At the PBEsol level, FeCoNi6 in P4/mmm, tetragonal shows a density of states within about 0.2 eV of the Fermi level of 1.288 states/eV per atom, a spin polarisation near the Fermi level of -76.22 % and a largest spin moment on one atom of 2.792 μB.
At the r²SCAN level, Mg3Cd3S5Se in P3m1 shows a hole mass (harmonic mean over directions) of 0.608 m_e.